{"formula": "BaI2", "sg": "Fm-3m, No. 225", "experiment": "BaI2 (C23, Pnma): density = 5.15 g/cm³; BaI2 (Pnma): cohesive energy = 3.55 eV per atom (heats of formation)", "xc": "r2SCAN+rVV10", "D_calc [g/cm^3]": 4.63, "cohesive energy per atom [eV/atom]": 3.77}
{"formula": "CuZn2GaSe4", "sg": "I-4, No. 82", "xc": "r2SCAN meta-GGA", "D_calc [g/cm^3]": 5.41, "energy above the convex hull of competing phases [meV/atom]": 6, "cohesive energy per atom [eV/atom]": 3.18}
{"formula": "LiMnP", "sg": "Imma, No. 74", "experiment": "LiMnP (LiMnP type, P4/nmm): density = 3.05 g/cm³ (measured density)", "xc": "r2SCAN meta-GGA", "D_calc [g/cm^3]": 3.18, "energy above the convex hull of competing phases [meV/atom]": 16, "cohesive energy per atom [eV/atom]": 3.48}
{"formula": "SCl3", "sg": "C2/m, No. 12", "xc": "r2SCAN+D4", "D_calc [g/cm^3]": 2.15, "energy above the convex hull of competing phases [meV/atom]": 69}
{"formula": "beta-KSiH3", "sg": "Pnma", "xc": "DFT (PBE)", "D_calc [g/cm^3]": 1.40, "energy above the convex hull of competing phases [meV/atom]": -56, "cohesive energy per atom [eV/atom]": 2.58}
{"formula": "SrTi2O2", "sg": "R-3m", "xc": "r2SCAN meta-GGA", "D_calc [g/cm^3]": 5.31, "energy above the convex hull of competing phases [meV/atom]": 226, "cohesive energy per atom [eV/atom]": 5.53, "DOS at E_F [per eV per atom]": 0.25}
{"formula": "CsBaBiWO6", "sg": "F-43m", "xc": "r2SCAN meta-GGA", "D_calc [g/cm^3]": 7.96, "energy above the convex hull of competing phases [meV/atom]": 104, "cohesive energy per atom [eV/atom]": 5.23}
{"formula": "MgZn2P2", "sg": "R3m, No. 160", "xc": "r2SCAN meta-GGA", "D_calc [g/cm^3]": 3.74, "energy above the convex hull of competing phases [meV/atom]": 28, "cohesive energy per atom [eV/atom]": 2.74}
{"formula": "Zr2NiAs2", "sg": "P63/mmc, No. 194", "xc": "r2SCAN meta-GGA", "D_calc [g/cm^3]": 7.41, "energy above the convex hull of competing phases [meV/atom]": -33, "cohesive energy per atom [eV/atom]": 5.50, "DOS at E_F [per eV per atom]": 0.16}
{"formula": "Li7Ir2", "sg": "P-3m1", "xc": "r2SCAN meta-GGA", "D_calc [g/cm^3]": 6.00, "cohesive energy per atom [eV/atom]": 2.78, "DOS at E_F [per eV per atom]": 0.36}
{"formula": "Co3TeSe2", "sg": "Pmmn, No. 59", "xc": "r2SCAN meta-GGA", "D_calc [g/cm^3]": 5.76, "energy above the convex hull of competing phases [meV/atom]": 93, "cohesive energy per atom [eV/atom]": 3.74, "DOS at E_F [per eV per atom]": 0.24}
{"formula": "Y2Te3", "sg": "C2/m", "xc": "r2SCAN+rVV10", "D_calc [g/cm^3]": 5.33, "energy above the convex hull of competing phases [meV/atom]": 61, "cohesive energy per atom [eV/atom]": 4.86}
{"formula": "BaPd3Pb2", "sg": "P6mm", "xc": "r2SCAN meta-GGA", "D_calc [g/cm^3]": 10.06, "cohesive energy per atom [eV/atom]": 3.82, "DOS at E_F [per eV per atom]": 0.34}
{"formula": "SrHf3O4N2", "sg": "P1, No. 1", "xc": "r2SCAN meta-GGA", "D_calc [g/cm^3]": 8.97, "energy above the convex hull of competing phases [meV/atom]": 81, "cohesive energy per atom [eV/atom]": 7.16}
{"formula": "Na2UF8", "sg": "I4/mmm, No. 139", "xc": "r2SCAN+rVV10", "D_calc [g/cm^3]": 4.73, "energy above the convex hull of competing phases [meV/atom]": -56, "cohesive energy per atom [eV/atom]": 4.76}
{"formula": "ScHfBr4F2", "sg": "P-1", "xc": "r2SCAN+rVV10", "D_calc [g/cm^3]": 4.91, "energy above the convex hull of competing phases [meV/atom]": 25, "cohesive energy per atom [eV/atom]": 4.82}